Calculated properties

MACE-MPA-0 (machine-learned potential) predicts that cobalt niobate (C2/m, monoclinic) has a highest zone-centre vibration of the computed cell of 835.9 cm⁻¹.

r²SCAN gives zinc-blende Si0.5Ge0.5 (F-43m, cubic) a lattice constant a of 5.546 Å, a density of 3.922 g/cm³, a mean distance to the nearest neighbour of 2.401 Å and a mean distance from Ge to its 4 nearest neighbours of 2.401 Å.

PBEsol predicts that Li2VMoO4 (C2/m, monoclinic) has a volume of 8 Å³ per atom.

PBE gives 2H-silicon carbide(10-10) (13.3 Å thick hydrogen-passivated film) an ionization potential of 5.0 eV.